First-principles data

- Ta2NbSe2Te4 [Cm, No. 8], -0.75% uniaxial strain along [001]: PBE+D3(BJ) V/N 23 Å3/atom
- ZnO [P63/mmc, No. 194]: GW (G₀W₀@PBE) calculated min. direct gap 1.819 eV; vs lab value: ZnO (P63mc): band gap 3.2 eV (bulk)
- SnPb2Se2Te [Immm, No. 71]: MACE-MPA-0 (machine-learned potential) GH 19.02 GPa, VRH Young's modulus 49.42 GPa, Voigt-Reuss-Hill Poisson ratio ν_VRH 0.299, longitudinal wave speed cL in a polycrystal 3.017 km s⁻¹, isotropic aggregate VS 1.615 km s⁻¹, Debye temperature ΘD from the average sound velocity 170.8 K
- Cu2InAlO4 [C2/m, No. 12]: DFT (PBEsol) effective mass of electrons 0.53 mₑ
- CsGeBrCl2 [P4/mmm, No. 123]: DFT (PBEsol) formation enthalpy -1.3 eV per atom
- Sn2Pb3Si3 [Pm, No. 6]: r2SCAN+rVV10 D(E) averaged from about 0.2 eV below to about 0.2 eV above EF 0.257 states/eV per atom
- rock-salt VC [Fm-3m]: DFT (PBEsol) D(E) averaged from about 0.2 eV below to about 0.2 eV above EF 0.549 states/eV per atom, average Fermi velocity 4.760 10⁵ m/s, GH 225.7 GPa, VRH Young's modulus 551.7 GPa, elastic stiffness constant C11 705.8 GPa, elastic stiffness constant C12 143.8 GPa; vs lab value: shear modulus 159 GPa, Young's modulus 422 GPa
- CuGe [P6/mmm, No. 191]: r2SCAN meta-GGA D(E) averaged from about 0.2 eV below to about 0.2 eV above EF 0.402 states/eV per atom
- GaAlAsSb [R3m]: HSE06@PBE calculated min. direct gap 0.817 eV
- face-centered cubic Pd: TPSS bulk modulus B 193 GPa; vs lab value: bulk modulus 180.8 GPa (fcc)
- Ni6GaSi [P4/mmm], +2% uniaxial strain along [110]: DFT-LDA V/N 10 Å3/atom
- CdHg3S2Se2 [P3m1, No. 156]: DFT (PBE) V/N 29 Å3/atom
- MgSn5O6 [P4mm, No. 99], +1.2% biaxial strain in the (001) plane: PBE+D3(BJ) calculated min. direct gap 1.562 eV
- Hf3TiO8 [C222, No. 21]: HSE06 hybrid DFT calculated VBM–CBM gap 4.7 eV
- In4Ga3BN8 [Pm, No. 6]: DFT (PBEsol) (remark: doubtful: it includes the strain energy of another functional's geometry) formation enthalpy -0.4 eV per atom
- TiNi4Al [F-43m], -2.4% biaxial strain in the (001) plane: MEAM (force field) V/N 12 Å3/atom
- LuGaO3 [Cm]: PBE+D4 formation enthalpy -2.5 eV per atom
- rutile SnO2, +1.2% biaxial strain in the (110) plane: LAK calculated VBM–CBM gap 1.7 eV; vs lab value: SnO2 (P42/mnm): band gap 3.7 eV (n-type)
- InGaAl2N4 [Cm, No. 8]: DFT (PBEsol) V/N 12 Å3/atom
- NiSi [Pmmn, No. 59], at 12 GPa: DFT (PBEsol) D(E) averaged from about 0.2 eV below to about 0.2 eV above EF 0.252 states/eV per atom, average Fermi velocity 5.847 10⁵ m/s
- In4SbAs2P [P-42m, No. 111], -1% biaxial strain in the (110) plane: DFT (PBEsol) E_strained − E_unstrained 1.872 meV atom⁻¹, mean in-plane stress (negative in compression) -1.024 GPa
- InAl2Bi3 [I-4m2, No. 119]: LAK (remark: doubtful: it includes the strain energy of another functional's geometry) formation enthalpy 0.0 eV per atom
- MgPtVO4 [Imma, No. 74]: PBE+U lattice parameter a 6.195 angstrom, b-axis length 6.395 angstrom, unit-cell edge length c 8.378 angstrom
- ScInN2 [P3m1, No. 156], on the lattice of ScGaN2: PBE0 calculated min. direct gap 3.751 eV